According to PBEsol on HSE06 geometries, a Si vacancy (charge -3; spin moment 1 μB; 6.4 Å into the 4H-SiC from the interface at the C face (000-1) of 4H-SiC; nearest its centre are C at 2.1 Å, C at 2.1 Å and C at 2.1 Å) in a stack of SiO2 on the polar faces of 4H-SiC (remark: atoms' shifts narrowly missed their lab check; one small model of the interface) has an initial-state Si 2p binding-energy shift caused by the defect (mean over 2 atoms 3.1 Å from the defect's centre) of -1.21 eV and an initial-state C 1s binding-energy shift caused by the defect (one atom 3.1 Å from the defect's centre) of -1.28 eV.
According to PBEsol on HSE06 geometries, an O vacancy (charge 0; 2.5 Å into the amorphous SiO2 from the Si/SiO2 interface at the channel's lower face; nearest its centre are O at 2.0 Å, O at 2.4 Å and Si at 2.6 Å) in a stack of film of HfO2 on SiO2-covered Si(001) (remark: atoms' shifts narrowly missed their lab check; one small model of the interface; atoms move off their sites) has an initial-state Si 2p binding-energy shift caused by the defect (one atom 2.9 Å from the defect's centre) of -1.36 eV, an initial-state Si 2p binding-energy shift caused by the defect (one atom 3.0 Å from the defect's centre) of 0.12 eV, an initial-state O 1s binding-energy shift caused by the defect (one atom 3.1 Å from the defect's centre) of 0.06 eV, an initial-state O 1s binding-energy shift caused by the defect (one atom 3.2 Å from the defect's centre) of 0.18 eV, an initial-state Si 2p binding-energy shift caused by the defect (one atom 3.3 Å from the defect's centre) of 0.07 eV and an initial-state O 1s binding-energy shift caused by the defect (one atom 3.3 Å from the defect's centre) of 0.09 eV.
According to PBEsol on HSE06 geometries, a Si dangling bond (backed by three O) with added Cl (charge 0; 4.6 Å into the amorphous SiO2 from the interface; nearest its centre are Cl at 1.0 Å, Si at 1.0 Å and O at 2.1 Å) in a stack of SiO2 on the (110) surface of Si0.75Ge0.25 constrained in plane to the silicon lattice (remark: atoms' shifts narrowly missed their lab check; one small model of the interface) has an initial-state Si 2p binding-energy shift caused by the defect (one atom 1.0 Å from the defect's centre) of 0.64 eV, an initial-state O 1s binding-energy shift caused by the defect (one atom 2.1 Å from the defect's centre) of 0.03 eV, an initial-state O 1s binding-energy shift caused by the defect (one atom 2.2 Å from the defect's centre, the lower in value of 2 sorts there) of 0.09 eV, an initial-state O 1s binding-energy shift caused by the defect (one atom 2.2 Å from the defect's centre, the higher in value of 2 sorts there) of 0.19 eV, an initial-state Si 2p binding-energy shift caused by the defect (one atom 3.1 Å from the defect's centre) of 0.06 eV and an initial-state O 1s binding-energy shift caused by the defect (one atom 3.1 Å from the defect's centre) of -0.05 eV.
At the PBEsol on r²SCAN geometries level, an O vacancy (3.9 Å into the amorphous SiO2 from the electrode's outer plane; nearest its centre are Si at 1.4 Å, Si at 1.5 Å and O at 2.2 Å) in a stack of amorphous SiO2 sandwiched between TiN(001) electrodes with 1.7 additional O atoms/nm² (remark: atoms' shifts narrowly missed their lab check; one small model of the interface) shows an initial-state Si 2p binding-energy shift caused by the defect (one atom 1.4 Å from the defect's centre) of -0.11 eV, an initial-state Si 2p binding-energy shift caused by the defect (one atom 1.5 Å from the defect's centre) of -0.12 eV, an initial-state O 1s binding-energy shift caused by the defect (one atom 2.2 Å from the defect's centre) of 0.07 eV, an initial-state O 1s binding-energy shift caused by the defect (one atom 2.5 Å from the defect's centre) of -0.06 eV, an initial-state O 1s binding-energy shift caused by the defect (mean over 2 atoms 2.6 Å from the defect's centre, the lower in value of 2 sorts there) of -0.08 eV and an initial-state O 1s binding-energy shift caused by the defect (one atom 2.6 Å from the defect's centre, the higher in value of 2 sorts there) of 0.02 eV.